DFT results

LaNi4Ga (P-6m2), (21-31) surface, no spin by r2SCAN meta-GGA → surface energy 1.65 J m⁻²